According to r2SCAN, an O atom (bonded to 1 In and 2 Ga; 3.58 Å from the defect) at an O vacancy (charge 0; the missing O was bonded to 2 In and 1 Zn; nearest metals In at 1.6 Å, In at 1.7 Å, Zn at 2.2 Å, Ga at 3.2 Å and Zn at 3.3 Å) in a-InGaZnO$_4$ at a low density of 5.24 g/cm³ (remark: not checked against measurements; a learned potential made the glass; with the core hole its sign may differ) has an initial-state O 1s binding-energy shift (relative to its element's mean in the defect-free film) of 0.07 eV and an initial-state O 1s binding-energy shift (relative to the same atom without the defect) of 0.00 eV.